Simulation summary

* HCl on the unpassivated, Ti-terminated (111) surface of TiN, molecular adsorption, coverage 1.08 nm⁻²: vdW-DF2 (remark: the same calculation in r2SCAN+rVV10 missed its lab check; at best metastable, as a reacted form is lower in r2SCAN+rVV10) binding energy to the surface (negative if bound) -0.24 eV
* HfCl4 on Cl-functionalized α-cristobalite SiO2(101) (4.9 Cl per nm²), molecular adsorption, coverage 0.61 nm⁻²: rev-vdW-DF2//r2SCAN+rVV10 (remark: not checked against measurements) binding energy to the surface (negative if bound) -0.29 eV
* NH3 adsorbed on hydroxylated MgO(111), with 13.1 bridging OH per nm², coverage 1.09 per nm², intact: r2SCAN+rVV10 (remark: not checked against measurements) binding energy to the surface (negative if bound) -0.29 eV
* MoCl5 on amorphous Si3N4 bearing NH2 and NH at 4.3 and 4.3 per nm², respectively, molecular adsorption, coverage 0.86 nm⁻²: r2SCAN+rVV10 (remark: not checked against measurements; one small patch, and a learned potential made the glass; the surface is metastable, as it has a lower form) binding energy to the surface (negative if bound) -1.61 eV
* Al(CH3)3 adsorbed on Rh(111): rev-vdW-DF2 (remark: this method missed its lab check) ΔE_ads (negative for stable adsorption) -2.23 eV, ΔEf (vs. Al(s), CH4(g), H2(g)) -0.22 eV
* GaMe3 adsorbed on bare α-Al2O3(0001), molecular adsorption, coverage 0.73 nm⁻²: HSE06-D3//r2SCAN+rVV10 (remark: not checked against measurements; at best metastable, as a reacted form is lower in r2SCAN+rVV10) binding energy to the surface (negative if bound) -1.85 eV
* SiHMe3 adsorbed on bare Ru(0001), molecular adsorption, coverage 0.99 nm⁻²: r2SCAN+rVV10 (remark: this method missed its lab check; at best metastable, as a reacted form is lower in r2SCAN+rVV10) binding energy to the surface (negative if bound) -0.57 eV
* acetylacetone (enol) adsorbed on bare Al(111), coverage 0.91 per nm², intact: r2SCAN+rVV10 (remark: this method missed its lab check) binding energy to the surface (negative if bound) -1.11 eV